PET-OMat-S (machine-learned potential) predicts that HfTaSi (space group P-62m) has an enthalpy of formation of -0.62 eV atom⁻¹.
MS0 gives AlMg4Se5 (space group I4/mmm, No. 139) a near-Fermi-level density of states (DOS, window half-width ≈ 0.2 eV) of 0.070 states/eV per atom.
r²SCAN gives InIrF6 (space group R-3m, No. 166) a mean atomic volume of 18.2 Å3/atom.
GGA-PBEsol predicts that Y4LuP5 (space group I4/m) (+2% biaxial strain in the (001) plane) has a near-Fermi-level density of states (DOS, window half-width ≈ 0.2 eV) of 0.115 states/eV per atom, a total energy per atom referenced to zero strain of 12.09 meV atom⁻¹ and an average in-plane stress (σ_xx + σ_yy)/2 (tensile > 0) of 4.307 GPa.
PBEsol+SOC predicts that V2CuO6 (space group Amm2, No. 38) has a magnetic moment per atom of 0.11 μB/atom.
GFN1-xTB (tight binding) gives SnSi5C6 (space group P-4m2, No. 115) a hole effective mass (harmonic mean over directions) of 0.804 m_e, a G_VRH of 122.6 GPa, a Young's modulus E in the Hill approximation of 304.8 GPa, an elastic modulus C11 of 409.9 GPa and an elastic modulus C12 of 57.61 GPa.
mBEEF predicts that Pd2PtB2 (space group C2) (remark: doubtful: it includes the strain energy of another functional's geometry) has an enthalpy of formation of -0.22 eV atom⁻¹.
r²SCAN gives SrPbMgH6 (space group P3m1) (+2.4% shear strain between [0001] and [1-100]) an E_onset (α = 10 μm⁻¹) of 3.219 eV, a power reflection coefficient at 589 nm of 22.45 %, a 589 nm refractive index of 2.801, a k at 589 nm of 0.000, a 193 nm refractive index of 1.466 and a k at 193 nm of 1.540.